Simulation summary

According to r²SCAN+rVV10, Na₄La₃CeSe₈ (space group R3̄m) has a mean atoms-in-molecules (AIM) charge on Na of 0.86 e, a mean atoms-in-molecules (AIM) charge on La of 1.84 e, a mean atoms-in-molecules (AIM) charge on Ce of 1.81 e and a mean atoms-in-molecules (AIM) charge on Se of -1.35 e.

At the r²SCAN+U level, CuPtTaO₆ (space group P4₂nm) shows a mean atoms-in-molecules (AIM) charge on Cu of 1.41 e, a mean atoms-in-molecules (AIM) charge on Pt of 1.83 e, a mean atoms-in-molecules (AIM) charge on Ta of 3.04 e and a mean atoms-in-molecules (AIM) charge on O of -1.05 e.

At the r²SCAN level, AgAuZn₅ (space group P4/mmm) shows a mean atoms-in-molecules (AIM) charge on Ag of -0.46 e, a mean atoms-in-molecules (AIM) charge on Au of -0.85 e and a mean atoms-in-molecules (AIM) charge on Zn of 0.26 e.

At the r²SCAN level, CoV₃S₈ (space group P6₃mc) shows a mean atoms-in-molecules (AIM) charge on Co of 0.79 e, a mean atoms-in-molecules (AIM) charge on V of 1.59 e and a mean atoms-in-molecules (AIM) charge on S of -0.70 e.

At the r²SCAN level, Ru₂Rh₄Pd (space group R3̄m) shows a mean atoms-in-molecules (AIM) charge on Ru of 0.16 e, a mean atoms-in-molecules (AIM) charge on Rh of -0.06 e and a mean atoms-in-molecules (AIM) charge on Pd of -0.08 e.

According to r²SCAN+rVV10, PbCPH₆Br₃ (space group Pm) has a mean atoms-in-molecules (AIM) charge on Pb of 1.20 e, a mean atoms-in-molecules (AIM) charge on C of -0.80 e, a mean atoms-in-molecules (AIM) charge on P of 2.68 e, a mean atoms-in-molecules (AIM) charge on H of -0.19 e and a mean atoms-in-molecules (AIM) charge on Br of -0.66 e.

At the r²SCAN level, Rh₂B (space group Fdd2) shows a mean atoms-in-molecules (AIM) charge on Rh of -0.06 e and a mean atoms-in-molecules (AIM) charge on B of 0.13 e.

At the r²SCAN level, PdPtBi₂ (space group P3̄m1) shows a mean atoms-in-molecules (AIM) charge on Pd of -0.36 e, a mean atoms-in-molecules (AIM) charge on Pt of -0.78 e and a mean atoms-in-molecules (AIM) charge on Bi of 0.57 e.

According to r²SCAN, Rh₂SnBi (space group P6̄m2) has a mean atoms-in-molecules (AIM) charge on Rh of -0.58 e, a mean atoms-in-molecules (AIM) charge on Sn of 0.67 e and a mean atoms-in-molecules (AIM) charge on Bi of 0.50 e.

At the r²SCAN+U level, LaCr(PO₄)₂ (space group P3̄) shows a mean atoms-in-molecules (AIM) charge on La of 2.30 e, a mean atoms-in-molecules (AIM) charge on Cr of 2.00 e, a mean atoms-in-molecules (AIM) charge on P of 3.89 e and a mean atoms-in-molecules (AIM) charge on O of -1.51 e.

According to r²SCAN, Ca₃Pt₂Ge₃ (space group Cmcm) has a mean atoms-in-molecules (AIM) charge on Ca of 1.39 e, a mean atoms-in-molecules (AIM) charge on Pt of -1.38 e and a mean atoms-in-molecules (AIM) charge on Ge of -0.46 e.

At the r²SCAN level, CaLa₂Au₈ (space group C2/m) shows a mean atoms-in-molecules (AIM) charge on Ca of 1.52 e, a mean atoms-in-molecules (AIM) charge on La of 1.70 e and a mean atoms-in-molecules (AIM) charge on Au of -0.62 e.